Simulation summary

crystal  space group  case  theory  result
Na2LaReN4  I-4  -  r2SCAN  calculated minimum direct band gap 2.246 eV
YFeIrSi2  I-4m2  (001) biaxial strain, ε∥ = +2%, ε⊥ = 0  optB88-vdW  DOS within ~0.2 eV of EF 0.429 states/eV per atom
Al3CoNi  P3m1  -  HSE06  DOS within ~0.2 eV of EF 0.384 states/eV per atom; GH 87.08 GPa; Hill-averaged Young's modulus 218.6 GPa; C11 254.9 GPa; C12 98.16 GPa; C13 84.17 GPa
Rb3RhH6  Fm-3m  external pressure of 3 GPa  PBEsol  average electron effective mass 0.54 m_0
Mn2Ga5  P4/mbm  (001) biaxial strain, ε∥ = -4.5%, ε⊥ = 0  r2SCAN  average nearest-neighbor distance ⟨dNN⟩ 2.529 Å; smallest first-neighbour distance of manganese 2.526 Å; longest Mn bond length in the first coordination shell 2.693 Å
BaSrHg2P2  P-3m1  -  MACE-MPA-0 (machine-learned potential)  GH 12.18 GPa; Hill-averaged Young's modulus 33.12 GPa; C11 65.17 GPa; C12 32.91 GPa; C13 34.36 GPa; C33 38.32 GPa
Xe  P63/mmc  at 4.5 GPa  r²SCAN+D3(BJ)  volume 41.2 Å³/atom
Co2Al3  I4/mmm  -  PET-OMat-S (machine-learned potential)  volume 12.4 Å³/atom